Calculated properties

According to hybrid DFT (HSE06), tetragonal Cs2HAuBr6 (I4/mmm, tetragonal) has a theoretical smallest direct gap of 2.322 eV.
At the vdW-DF-C09 level, monoclinic ordered GaI0.5Br0.5 (C2/m, monoclinic) (-2.4% biaxial strain in the (001) plane, other dimensions held) shows a theoretical smallest direct gap of 0.747 eV.